According to HSE06 + transition-state theory with a kT/h prefactor, a Ge dangling bond (backed by three Si) near the interface of SiO2 on relaxed Si0.75Ge0.25(001) (0.5 Å into the Si0.75Ge0.25 from interface 2, total charge +1, reaction: Ge-H → bare Ge + H in a nearby bond) (remark: one path at one site in one model; the products have a lower arrangement; this method missed its lab check) has a log10 of the reverse-reaction rate per second with zero-point vibrational energy correction, 125 °C of 6.8 and a log10 of the reverse-reaction rate per second with zero-point vibrational energy correction, 400 °C of 9.6.

At the HISS + transition-state theory with a kT/h prefactor level, the Si DB (back-bond neighbors: 1 Ge, 1 O, 1 Si) near the SiO₂/strained Si₀.₅Ge₀.₅(001) interface (in-plane lattice constant of Si) (0.7 Å into the Si0.5Ge0.5 from interface 2, total charge 0, reaction: Si-H + H′2 → Si-H′ + HH′) (remark: one path at one site in one model; the products have a lower arrangement; the same calculation in HSE06 missed its lab check) shows a log10 of the reverse-reaction rate per second with zero-point vibrational energy correction, 125 °C of -6.7 and a log10 of the reverse-reaction rate per second with zero-point vibrational energy correction, 400 °C of 1.6.